[RPBE ΔSCF on r2SCAN+rVV10 geometries] bare W(110), S atom (bonded to 4 W of the surface) of reacted SF4 (split into S (on W) and 4 × F (on W)), coverage 0.88 per nm² (remark: its lab check passed, but had no case like this; other products may be lower): S 2p3/2 core-level binding energy relative to E_F (calibrated against one experimental peak) = 161.98 eV
[HSE06 ΔSCF on r2SCAN+rVV10 geometries] zinc-blende ZnS(110), with one H2S for each top Zn, a third of them split into SH and H, surface S atom (bonded to Zn, and to W of the adsorbate; accepting 2 H bonds from S; 0.2 Å below the adsorbate-free surface's top heavy atom) beside the adsorbed product of the step S-H* + WF6 → S-WF5* + HF, coverage 0.82 per nm² (remark: its lab check passed, but had no case like this; the surface is metastable, as it has a lower form; the product may have lower forms; less sure, as electrons probably drifted into a level that the hole pulls down): E_B(S 2p3/2) (adsorbate-free surface E_vac = 0, calibrated to one experimental line) = 166.75 eV, S 2p3/2 core-level shift with respect to the substrate line = 0.39 eV
[PBEsol ΔSCF on r2SCAN+rVV10 geometries] aminated (001) surface of monoclinic HfO₂ with 3.8 bridging NH₂ and 3.8 bridging OH groups per nm², S atom (bonded to 2 H, and to Hf of the surface; donating an H bond to O) of intact adsorbed H2S, surface coverage 0.95 nm⁻² (remark: its lab check passed, but had no case like this; the surface is metastable, as it has a lower form): E_B(S 2p3/2) (adsorbate-free surface E_vac = 0, calibrated to one experimental line) = 168.37 eV
[r2SCAN ΔSCF on HSE06 geometries] Si₄O₅N₂ on (001)-oriented Si, added S atom (bonded to 1 H at 1.33 Å and 1 Si at 2.13 Å with an angle of 93°; 0.4 Å into the amorphous Si4O5N2 from the interface) at a Si dangling bond (backed by three Si, a model of the Pb1 centre) with added SH (charge 0; 0.4 Å into the Si from the interface) in a stack (remark: atoms' shifts narrowly missed their lab check; one small model of the interface): S 2p3/2 BE (vs. Si VBM, calibrated to one measured peak) = 161.71 eV
[PBEsol ΔSCF on r2SCAN+rVV10 geometries] clean InP(110) surface, S atom (in SH; bonded to H, and to In of the surface) of the adsorbed product of the step H2S → SH* + H* (H2S dissociates at a bond to H), surface coverage 0.68 nm⁻² (remark: its lab check passed, but had no case like this; the product may have lower forms): E_B(S 2p3/2) (adsorbate-free surface E_vac = 0, calibrated to one experimental line) = 166.16 eV
[PBEsol ΔSCF on HSE06 geometries] SiO₂ on (001)-oriented Si, added S atom (bonded to 1 Si at 2.00 Å; 2.7 Å into the amorphous SiO2 from the interface) at a Si dangling bond (backed by three O) with added S (charge -1; 2.9 Å into the amorphous SiO2 from the interface) in a stack (remark: atoms' shifts narrowly missed their lab check; one small model of the interface): S 2p3/2 BE (vs. Si VBM, calibrated to one measured peak) = 159.72 eV